Calculated properties

reaction YOF(g) + e⁻ → YF⁻(g) + O(g) by r2SCAN-D4//ωB97X-D3(BJ) (remark: not checked against measurements) => thermodynamic threshold (T = 0 K) 6.00 eV